With HSE06, we obtain for the (11-20) surface of CsClF6 in R-3m (11.4 Å film) a computed minimum direct band gap of 4.182 eV.
With PBEsol, we obtain for the monoclinic silver nickel oxide (001) surface in C2/c (5.0-Å-thick slab) a magnetic moment per atom of 0.25 μB per atom.
With HSE06, we obtain for Cu$_{\mathrm{Ni}}$ in trigonal Ni$_2$ScB in P3$_2$12 (1 of 18 replaced) (remark: doubtful: it includes the strain energy of another functional's geometry) a substitution energy of 0.89 eV.
Calculations on monoclinic BiSc$_6$Se$_3$ in P2$_1$/m with PBEsol yield a K$_0$ of 70 GPa.
Calculations on a two-dimensional (2D) nanosheet of monoclinic TlOsOCl$_4$ in C2/m (layer number N = 1) with rVV10 yield a cleavage energy of 0.35 J/m^2.
With SOGGA, we obtain for neutral H$_{\mathrm{i}}$ in trigonal Cr$_2$ZrBa$_3$O$_9$ in P$\bar{3}$m1 (30-atom cell, chemical potentials of the pure elements) (remark: doubtful: it includes the strain energy of another functional's geometry) a formation energy of 2.49 eV.
Calculations on the tetragonal NiCrN$_2$ (110) surface in I$\bar{4}$2d (7.6-Å-thick slab) with LDA yield a magnetic moment per atom of 0.05 μB per atom.
With SG4, we obtain for monoclinic AlHg$_2$BaGe in C2 an average DOS within approximately ±0.4 eV of the Fermi level of 0.334 states/eV per atom.